DFT results

reduced-density amorphous InGaZnO₄ (ρ = 4.75 g cm⁻³), Ga atom (bonded to 4 O; 3.82 Å from the defect) at interstitial H (charge -1; as H on metal; nearest metals In at 1.8 Å, Ga at 2.8 Å, In at 3.1 Å, In at 3.1 Å and Zn at 3.2 Å) by HSE06 on r2SCAN geometries (remark: such values missed their lab check; a learned potential made the glass; usually not the lowest form at this charge) => quadrupole coupling C_Q of ⁷¹Ga -11.5 MHz